rhodium (No. 225), point defect Ar_i, most stable position, Ar coordination: 4 Rh by r2SCAN (remark: rough, from a coarse k-mesh) → relaxation volume 26.2 Å3
amorphous Ga-Zn oxide (Ga:Zn = 1:1), H atom (neighbours Zn at 1.68 Å (which has 5 O); nearest O at 2.38 and 2.49 Å) with the most spin in its sphere at interstitial H (charge 0; as H on metal; nearest metals Zn at 1.7 Å, Zn at 2.4 Å, Ga at 2.6 Å, Zn at 2.9 Å and Ga at 3.0 Å) by r2SCAN (remark: a learned potential made the glass; this form is never the stable one in HSE06) → isotropic hyperfine coupling a_iso(¹H) 909 MHz, smallest-magnitude principal value of the ¹H hyperfine tensor 907 MHz, ¹H hyperfine coupling tensor principal component (intermediate in magnitude) 909 MHz, largest-magnitude eigenvalue of the ¹H hyperfine matrix 912 MHz